First-principles data

compound & symmetry & theory & volume [Å3/atom] \\
\hline
Cd$_6$MgS$_7$ & R3m & PET-MAD-S 1.6 (machine-learned potential) & 25.0 \\